Calculated properties

Compound; Case; Functional; Remark; Result
clean Ru(0001) surface; "reaction [C3H3N2]* + HfCl4 → Cl* + [C3H3N2]HfCl3* at a full inhibitor layer of imidazole (bound by imidazole → C3H3N2* + ½ H2; 4.4 per nm²), simulation cell cross-section 1.57 nm²"; rev-vdW-DF2//r²SCAN+rVV10; not checked against measurements; E(adsorbed products) − E(separated reactants) -1.45 eV
Si0.5Ge0.5(100) carrying OH on the Si and H on the Ge of each dimer, alternately on either side of the row; reaction MoCl5 → MoCl4* + Cl* (opening one of the surface's Si-Ge bonds), simulation cell cross-section 1.22 nm²; rev-vdW-DF2//r²SCAN+rVV10; "not checked against measurements; one random arrangement of the alloy"; ΔE_rxn (separated reactants → adsorbed products, surface annealed) -1.79 eV
clean Ir(111) surface; reaction RuCp2 → Ru(C5H5)* + C5H5* (RuCp2 = bis(cyclopentadienyl)ruthenium), simulation cell cross-section 1.02 nm²; r²SCAN+rVV10; not checked against measurements; E(adsorbed products) − E(separated reactants) -3.15 eV
amorphous Al2O3 at 7.2 OH·nm⁻² bearing the O-Mo(PhEt)(PhEt·H)* species left when Mo(PhEt)2 reacts with O-H* and the H goes onto one ethylbenzene ring; reaction Mo(PhEt)(PhEt·H)* + H2 → MoH(PhEt)* + PhEt·H2, simulation cell cross-section 2.22 nm²; optB88-vdW//r²SCAN+rVV10; "not checked against measurements; one patch of a glass that a learned potential made; the slab has a lower form"; "E(adsorbed products) − E(separated reactants) 0.65 eV; ΔE_rxn (separated reactants → separated products) 2.02 eV; E_des of the gaseous product 1.37 eV"
clean Cu(111) surface; "reaction [C4H7O2]* + Hf(NMe2)4 → NMe2* + [C4H7O2]Hf(NMe2)3* (Hf(NMe2)4 = tetrakis(dimethylamido)hafnium) at a full inhibitor layer of butanoic acid (bound by nPrCOOH → C4H7O2* + ½ H2; 6.1 per nm²), less one molecule per cell,, simulation cell cross-section 1.48 nm²"; optB88-vdW//r²SCAN+rVV10; "not checked against measurements; a product has no bond to the surface, and might desorb"; E(adsorbed products) − E(separated reactants) -0.94 eV
a-HfO2 with a surface OH coverage of 6.7 per nm²; "reaction [C4H9S]* + Y(MeCp)3 → MeCp* + [C4H9S]Y(MeCp)2 (Y(MeCp)3 = tris(methylcyclopentadienyl)yttrium) at a full inhibitor layer of butanethiol (bound by BuSH + OH* → C4H9S* + H2O; 3.3 per nm²), simulation cell cross-section 1.19 nm²"; ωB97M-V//r²SCAN+rVV10; "not checked against measurements; in the adsorbed product the ligand only bridges to the surface; one patch of a glass that a learned potential made"; E(adsorbed products) − E(separated reactants) -0.61 eV
Mo native oxide, modeled as a-MoO3 with 4.1 OH/nm²; "reaction [C5H5N]* + Ru(tmm)(CO)3 → [C5H5N]Ru(tmm)(CO)2* + CO (Ru(tmm)(CO)3 = tricarbonyl(trimethylenemethane)ruthenium) at a full inhibitor layer of pyridine (bound by pyridine → C5H4N* + H*; 2.0 per nm²), less one molecule per cell,, simulation cell cross-section 1.46 nm²"; HSE06-D3(BJ)//r²SCAN+rVV10; "not checked against measurements; a structure isn't fully relaxed; one patch of a glass that a learned potential made"; ΔE_rxn (separated reactants → separated products) 1.57 eV
β-Si3N4(0001) with 6.0 × 10¹⁴ cm⁻² OH and 6.0 × 10¹⁴ cm⁻² NH; reaction N-H* + Mo(PhEt)2 → N-Mo(PhEt)(PhEt·H)* (Mo(PhEt)2 = bis(ethylbenzene)molybdenum), simulation cell cross-section 1.50 nm²; r²SCAN+rVV10; "not checked against measurements; a structure isn't fully relaxed; the path runs on past a lower product; the slab has a lower form"; E(adsorbed products) − E(separated reactants) 3.68 eV
a-SiO2 with a surface OH coverage of 4.1 per nm²; "reaction O-H* + Mo(MeCp)(CO)2(NO) → O-Mo(CO)2(NO)* + MeCpH (Mo(MeCp)(CO)2(NO) = dicarbonyl(methylcyclopentadienyl)(nitrosyl)molybdenum) at a full inhibitor layer of (dimethylamino)trimethylsilane (bound by SiMe3(NMe2) + H* → SiC3H9* + C2H7N; 2.8 per nm²), simulation cell cross-section 1.45 nm²"; HSE06-D3(BJ)//r²SCAN+rVV10; "not checked against measurements; one patch of a glass that a learned potential made; the slab has a lower form"; "E(adsorbed products) − E(separated reactants) 1.36 eV; ΔE_rxn (separated reactants → separated products) 1.26 eV"
clean Mo(110) surface; "reaction MoF6 → MoF4* + F* + F* at a full inhibitor layer of butanal (bound by butanal → C4H7O* + ½ H2; 5.9 per nm²), simulation cell cross-section 1.54 nm²"; optB88-vdW//r²SCAN+rVV10; "not checked against measurements; the inhibitors move aside, over an unknown barrier"; E(adsorbed products) − E(separated reactants) -2.54 eV
Si(100)-(2×1), with one H on each dimer atom, carrying the product of Ru(chd)(CO)3 → Ru(chd)(CO)2* + CO; reaction RuH(chd)(CO)2* + H2 → RuH2(CO)2(chd·H)*, simulation cell cross-section 1.18 nm²; rev-vdW-DF2//r²SCAN+rVV10; "not checked against measurements; other bonds change too"; E(adsorbed products) − E(separated reactants) 0.48 eV
clean W(110) surface; "reaction C4H11O3Si* + H2 → Si(nBu)(OH)3 + H* at a full inhibitor layer of butyltrihydroxysilane (bound by Si(nBu)(OH)3 → SiC4H11O3* + ½ H2; 5.4 per nm²), simulation cell cross-section 1.48 nm²"; RPBE//r²SCAN+rVV10; r2SCAN+rVV10 missed its lab check on layers' densities and losses; "E(adsorbed products) − E(separated reactants) 1.12 eV; ΔE_rxn (separated reactants → separated products) -1.39 eV; energy of the separated products relative to the separated reactants, with surface annealing -1.85 eV; E_des of the gaseous product -2.51 eV"